Formula	Symmetry	Case	Theory	Remark	Result
YNi4Si	Cmmm	(001) top surface, current along [110], single crystal with fully diffuse surfaces, with the a axis shorter than b	r2SCAN + a Boltzmann size-effect model	not checked against measurements; its bulk resistivity comes from a calculation that missed its lab check	resistivity at 295 K for a film thickness of 5 nm 22.0 μΩ-cm; resistivity at 295 K for a film thickness of 10 nm 18.0 μΩ-cm; resistivity at 295 K for a film thickness of 20 nm 15.9 μΩ-cm
O-site vacancy in 1:5 In:Ga amorphous oxide (cation atomic ratio)	-	180-atom sample no. 4, Fermi level at the conduction band minimum, against ½O2	HSE06 (relaxed in HSE06)	a learned potential made the glass; not checked against measurements; corrected for the glass's own relaxation	E_form (q = +2, most stable site) 3.06 eV
La2Zn5Pb intermetallic	Cmcm, orthorhombic	r2SCAN structure, axes a < c < b	PBEsol + Boltzmann transport with a constant mean free path	the same calculation in r2SCAN missed its lab check; so anisotropic that a polycrystal's value can lie far from the mean	apparent carrier concentration from the magnitude of the mean Hall coefficient at 295 K 4.45 ×10²² cm⁻³; Hall mobility per nanometre of carrier mean free path (T = 295 K) 0.533 cm² V⁻¹ s⁻¹
vacant N site near the interface of Si3N4 on both polar faces of GaN	-	1.4 Å into the GaN from interface 1, the Ga face, (0001), of GaN against Si3N4, at a site bonded to 4 Ga	hybrid DFT (HSE06)	one site in one model	net spin polarization N↑ − N↓ in charge state +3 0.00 Bohr magnetons; shortest Ga–Ga internuclear distance across the vacancy with defect charge q = +3 3.74 Å
gaseous TeOF3⁺	-	triplet, cation of: trifluorooxotellurium	ωB97X-D3(BJ)	a ground state's spin is unsure	r(Te-O) 2.689 Å; Te(center)–F(ligand) distance 1.820 Å; minimum F-Te-F angle 93 °; θ_max(F–Te–F) 96 °; min ∠F-Te-O 75 °; largest fluorine–tellurium–oxygen bond angle 163 °
cubic scandium oxide	Ia-3, cubic	Mo(Sc), on the 8a site with 6 O neighbours at a mean 2.12 Å, in the growth that favours it most, with chemical potentials relative to the elements of 0 eV for Mo and -4.9 eV for Sc	r2SCAN with HSE06 band edges	not checked against measurements	ΔE_f(q = +3) with the Fermi energy at the VBM -7.34 eV; ΔE_f(q = +2) with the Fermi energy at the VBM -5.37 eV; ΔE_f(q = +1) with the Fermi energy at the VBM -2.69 eV; ΔE_f(q = 0) with the Fermi energy at the VBM 0.54 eV; ΔE_f(q = -1) with the Fermi energy at the VBM 5.80 eV; formation energy (E_F = E_g/2) 0.16 eV
MgO	Fm-3m	interstitial Li, charge +1, no free-carrier scattering, 1e20 defects/cm³	HSE06 (partly with r2SCAN force constants) + T-matrix and Boltzmann transport	the same calculation in r2SCAN missed its lab check on dopants that give free carriers; the defect's scattering is probably a little low	κ_lat at 300 K with boundary scattering (L = 20 nm) 16.2 W/(m K); κ_lat at 300 K with boundary scattering (L = 100 nm) 25.3 W/(m K); κ_lat at 300 K with boundary scattering (L = 1000 nm) 34.6 W/(m K)
indium nitride	P63mc, hexagonal	Ga substituting for In at the I2 intrinsic stacking fault on (0001), charge 0	DFT (r2SCAN)	not checked against measurements	ΔE_seg (site adjacent to the fault plane, nearest position, negative = segregation favored) 0.020 eV; minimum segregation energy among sites near the fault, negative if attractive 0.000 eV; Δγ per 1% of sites (dilute random solution estimate) -0.5 mJ/m²
gas-phase reaction Li(iPr-amd) + H2O → Li(OH) + HiPr-amd	-	iPr-amd: N,N'-diisopropylacetamidinato	transition-state theory on ωB97M-V//PBE0-D3(BJ)	not checked against measurements; the saddle lies below the separated products; the reactants first form a complex; the barrier from the reactants' complex may be much higher	log10(k_obs/s⁻¹) under pseudo-first-order conditions, 100 Pa co-reactant, 200 °C 3.9; log10(k_obs/s⁻¹) under pseudo-first-order conditions, 100 Pa co-reactant, 300 °C 4.5; log10(k_obs/s⁻¹) under pseudo-first-order conditions, 100 Pa co-reactant, 400 °C 4.9
bare Mo(110)	-	F atom (bonded to 3 Mo of the surface) of reacted CF2 (split into CF (on Mo) and F (on Mo)), coverage 0.89 per nm²	PBEsol ΔSCF on r2SCAN+rVV10 geometries	its lab check passed, but had no case like this; other products may be lower	F 1s core-level binding energy (CLBE, Fermi-level reference, aligned to one measured peak) 684.72 eV
gas-phase reaction Hf(MeCp)2(CH3)2 + cyclo[OSiH2OSiH2] → Hf(OSiH2OSiH2CH3)(MeCp)2(CH3)	-	second reactant: a molecular model of a siloxane ring of two Si; surface modeled: silica	ωB97M-V//ωB97X-D3(BJ)	not checked against measurements	singlet TS enthalpy relative to isolated reactants (T = 298 K) 1.0 kJ/mol
underdense amorphous InGaZnO4 of density 5.53 g/cm³	-	Zn atom (bonded to 4 O; 2.43 Å from the defect) at interstitial H (charge -1; as a hydroxyl; nearest metals Zn at 2.4 Å, In at 2.5 Å, In at 2.5 Å, In at 2.6 Å and Ga at 2.9 Å)	DFT (r2SCAN)	such values missed their lab check; a learned potential made the glass; it may ionize in a larger cell; metals trap two of the electrons, and in HSE06 such forms are almost never as stable as charge +1	nuclear quadrupole coupling constant C_Q of ⁶⁷Zn -25.1 MHz; asymmetry parameter of the nuclear quadrupole interaction 0.17